Calculated properties

Ga3Co2Ir (P4/mmm), under 9 GPa by DFT (PBEsol) → DOS within ~0.2 eV of EF 0.421 states/eV per atom, spin polarization P close to the Fermi level 19.13 %, largest on-site spin moment 0.277 Bohr magnetons
NiAuPd2In2 (P3m1) by WC → DOS within ~0.2 eV of EF 0.442 states/eV per atom
Ni2CoSi6 (I4/mmm) by DFT-LDA → DOS within ~0.2 eV of EF 0.155 states/eV per atom
SrPd2AsBi (I4mm) by LAK → DOS within ~0.2 eV of EF 0.402 states/eV per atom
ZrCo2Si2 (I4/mmm), +3% [001] uniaxial strain, lateral dimensions fixed by r2SCAN meta-GGA → DOS within ~0.2 eV of EF 0.430 states/eV per atom
ScZrGa2 (Pmmm), -2% biaxial strain in the (001) plane by DFT (PBEsol) → DOS within ~0.2 eV of EF 0.781 states/eV per atom, mean carrier speed at the Fermi energy 3.558 10⁵ m/s, strain energy Es 6.577 meV atom⁻¹, ⟨σ∥⟩ (tension positive) -2.829 GPa
CdTi4P4S (I4/mmm) by DFT (PBE) → DOS within ~0.2 eV of EF 0.754 states/eV per atom
LuFeC2 (Amm2) by DFT (PBE) → DOS within ~0.2 eV of EF 0.528 states/eV per atom, mean carrier speed at the Fermi energy 2.251 10⁵ m/s, spin polarization P close to the Fermi level -29.03 %, largest on-site spin moment 1.088 Bohr magnetons, Drude plasma energy ħω_p averaged over directions 2.823 eV, (ρλ)_avg over directions 17.87 10⁻¹⁶ Ω m²
Cu2Rh (P-3m1) by vdW-DF-cx → DOS within ~0.2 eV of EF 0.819 states/eV per atom
body-centered cubic Nb by DFT (PBEsol) → DOS within ~0.2 eV of EF 1.503 states/eV per atom, mean carrier speed at the Fermi energy 5.656 10⁵ m/s
SnMoSe4 (P-6m2), in the unit cell of MoReSe4 by vdW-DF-cx → DOS within ~0.2 eV of EF 0.360 states/eV per atom
PtRu (R-3m) by LDA (VWN) → DOS within ~0.2 eV of EF 1.418 states/eV per atom, mean carrier speed at the Fermi energy 4.338 10⁵ m/s
trigonal BaSi2 (P-3m1) by PBE+SOC → DOS within ~0.2 eV of EF 0.383 states/eV per atom, mean carrier speed at the Fermi energy 5.695 10⁵ m/s
ordered Cd0.5Hg0.5S0.5Te0.5 (P4/mmm) by DFT (PBEsol) → DOS within ~0.2 eV of EF 0.297 states/eV per atom, mean carrier speed at the Fermi energy 7.183 10⁵ m/s
MnP-type NiSi, +1% [010] uniaxial strain, lateral dimensions fixed by AM05 → DOS within ~0.2 eV of EF 0.240 states/eV per atom, strain energy Es 1.016 meV atom⁻¹, axial stress under uniaxial loading (tensile positive) 2.458 GPa
ordered Sr0.5Ca0.5NbO3 (Fm-3m), in the unit cell of SrCaTi2O6 by r2SCAN meta-GGA → DOS within ~0.2 eV of EF 0.203 states/eV per atom
Ag2NbZr (Amm2) by DFT (PBEsol) → DOS within ~0.2 eV of EF 0.955 states/eV per atom, mean carrier speed at the Fermi energy 3.092 10⁵ m/s
MnVAs (P4/nmm) by DFT (PBEsol) → DOS within ~0.2 eV of EF 1.134 states/eV per atom, spin polarization P close to the Fermi level 0.10 %, largest on-site spin moment 2.299 Bohr magnetons
Co3NiB2 (Fmm2), +0.75% uniaxial strain along [010] by vdW-DF-cx → DOS within ~0.2 eV of EF 1.211 states/eV per atom, spin polarization P close to the Fermi level -49.72 %, largest on-site spin moment 0.779 Bohr magnetons
SrGa2 (P6/mmm), +1.6% uniaxial strain along [1-100] by DFT-LDA → DOS within ~0.2 eV of EF 0.447 states/eV per atom, mean carrier speed at the Fermi energy 5.401 10⁵ m/s, strain energy Es 2.360 meV atom⁻¹, axial stress under uniaxial loading (tensile positive) 1.968 GPa
rock-salt TiN (Fm-3m) by DFT-LDA → DOS within ~0.2 eV of EF 0.404 states/eV per atom, mean carrier speed at the Fermi energy 7.302 10⁵ m/s
Au4InP (F-43m), on the lattice of Au4InAs by rSCAN (remark: doubtful) → DOS within ~0.2 eV of EF 0.388 states/eV per atom
BiP3Se2Te4 (Imm2) by revPBE → DOS within ~0.2 eV of EF 0.488 states/eV per atom
HfWSiPd (Pmmm) by AM05 → DOS within ~0.2 eV of EF 0.571 states/eV per atom